With r2SCAN ΔSCF on r2SCAN+rVV10 geometries, we obtain for a surface Mo atom (bonded to 2 O and 10 Mo, and to O of the adsorbate; 1.1 Å below the adsorbate-free surface's top heavy atom) beside the adsorbed product of the step H2O → OH* + H* (H2O dissociates at a bond to H) on O-covered Mo(110) (0.50 ML, threefold sites, 2×1) (coverage 0.89 per nm²) (remark: the product may have lower forms) a core-level Mo 3d5/2 binding energy (from the Fermi level, calibrated to one measured line) of 228.40 eV, a core-level Mo 3d5/2 binding-energy shift (relative to the substrate's own line) of 0.50 eV, an initial-state part of the Mo 3d5/2 shift (relative to the substrate's own line) of 0.64 eV and a final-state (screening) part of the Mo 3d5/2 shift (relative to the substrate's own line) of -0.14 eV.